DFT results

amorphous SiO2 surface carrying 4.1 × 10¹⁴ OH/cm², band of the rock of CH3 bonded to N (mixed with the bend of OH bonded to Si; symmetric N-C stretch of CH3 bonded to N; the 6th highest in wavenumber of 6 such; one mode per cell) at the reacting site after the step O-H* + SiMe2(NMe2)2 → O-SiMe(NMe2)2* + CH4, 1.5 nm² cell / r2SCAN+rVV10 (remark: not checked against measurements; one small patch, and a learned potential made the glass; the product may have lower forms) / IR intensity per cell with the field normal to the surface 78 km/mol
amorphous InGaZnO4 with 6.9 OH per nm², band of the torsion of OH bonded to Ga (mixed with the bend of OH bonded to two Zn; 2 modes per cell), 1.2 nm² cell / r2SCAN+rVV10 (remark: not checked against measurements; one small patch, and a learned potential made the glass) / IR intensity per cell with the field normal to the surface 25 km/mol
H-terminated Si(111) (one H per surface Si atom), band of the bend of SiH bonded to three Si (18 modes per cell), 1.2 nm² cell / GGA-PBEsol (remark: not checked against measurements; rough, from few k-points) / total in-plane IR intensity per cell (both components added) 5600 km/mol
bare AlN(10-10), band of the Mo-O stretch of O bonded to Al and Mo (mixed with the Al-O stretch of O bonded to Al and Mo; one mode per cell) at the reacting site after the step MoO2Cl2 → MoO2Cl* + Cl*, 0.9 nm² cell / GGA-PBEsol (remark: not checked against measurements; the product may have lower forms; rough, from few k-points) / total in-plane IR intensity per cell (both components added) 970 km/mol
β-Si3N4(0001) (NH2: 6.0 nm⁻², NH: 6.0 nm⁻²), band of the scissor of NH2 bonded to Si (3 modes per cell) at the reacting site before the step N-H* + Si(nPr)Cl3 → N-Si(nPr)Cl2* + HCl, 1.5 nm² cell / GGA-PBEsol (remark: not checked against measurements; rough, from few k-points) / total in-plane IR intensity per cell (both components added) 33 km/mol
hydroxylated alpha-Al2O3 (0001) carrying 15.3 × 10¹⁴ bridging OH/cm², band of the Mo-F stretch of F bonded to Mo (mixed with the bend of OH bonded to two Al; the lower in wavenumber of 2 such; one mode per cell) at the reacting site after the step O-H* + MoF6 → O-MoF5* + HF, 1.4 nm² cell / r2SCAN+rVV10 (remark: not checked against measurements; the product may have lower forms; less sure, as it couples to atoms that were held) / IR intensity per cell with the field normal to the surface 6.1 km/mol
Ge(100)-(2×1):H,OH (one of each per dimer, OH at the same end of every dimer in a row), band of the rock of CH3 bonded to C (the 2nd highest in wavenumber of 3 such; 3 modes per cell) at the reacting site after the step O-H* + Hf(NEtMe)4 → O-Hf(NEtMe)3* + HNEtMe, 1.3 nm² cell / rev-vdW-DF2 (remark: not checked against measurements; the product may have lower forms) / IR intensity per cell with the field normal to the surface 7.9 km/mol
clean Si0.25Ge0.75(001)-2×1, band of the Si-H stretch of SiH bonded to two Ge and Si (one mode per cell) at the reacting site after the step SiH2Cl2(g) → SiHCl2* + H* (at the two atoms of one dimer (bare Si and bare Si)), 2.5 nm² cell / rev-vdW-DF2 (remark: not checked against measurements; the product may have lower forms) / IR intensity per cell with the field normal to the surface 10 km/mol
amorphous Si2N2O surface terminated with 1.7 NH2, 3.4 OH and 3.4 NH groups per nm², band of the Si-N stretch of NH2 bonded to Si (mixed with the motion of the slab's own bonds; antisymmetric Si-N stretch of NH bonded to two Si; 3 modes per cell), 1.2 nm² cell / r2SCAN+rVV10 (remark: not checked against measurements; one small patch, and a learned potential made the glass) / IR intensity per cell with the field normal to the surface 57 km/mol
m-HfO2(-111) surface without adsorbates, band of the symmetric Si-C stretch of CH3 bonded to Si (one mode per cell) at the reacting site after the step SiMe3(NMe2) → SiMe3* + NMe2*, 1.3 nm² cell / GGA-PBEsol (remark: not checked against measurements; the product may have lower forms) / IR intensity per cell with the field normal to the surface 0.3 km/mol
hydroxylated (111) facet of bixbyite-structured In2O3 with 3.4 bridged OH groups/nm², band of the bend of OH bonded to three In (the lower in wavenumber of 2 such; 3 modes per cell) at the reacting site before the step O-H* + HfCl4 → O-HfCl3* + HCl, 1.8 nm² cell / GGA-PBEsol (remark: not checked against measurements) / IR intensity per cell with the field normal to the surface 4.9 km/mol
Si0.5Ge0.5(100)-(2×1) at 1 ML H coverage (one H on each dimer atom), band of the Si-H stretch of SiH bonded to three Ge (mixed with the Si-H stretch of SiH bonded to two Ge and Si; one mode per cell), 1.2 nm² cell / rev-vdW-DF2 (remark: not checked against measurements; one random arrangement of the alloy) / IR intensity per cell with the field normal to the surface 1.7 km/mol
clean Ru(0001) surface, band of the in-plane vibration of H bonded to three Ru (the higher in wavenumber of 2 such; one mode per cell) at the reacting site before the step OMe* + H* → MeOH (earlier: MeOH dissociates at a bond to H), 1.0 nm² cell / rev-vdW-DF2 (remark: not checked against measurements) / IR intensity per cell with the field normal to the surface 0.1 km/mol